[DFT (r2SCAN)] W solutes at the symmetric Σ3 (111)[1-10] tilt boundary in bcc Mo, sitting substitutionally on Mo positions, solute excess counted as 1.45 solute atoms per nm² (remark: the solute's site lies off the boundary plane): shortest W-Mo distance = 2.73 Å, Bader charge of the W solute = -0.12 e, expansion normal to the boundary, relative to the clean one = 0.00 Å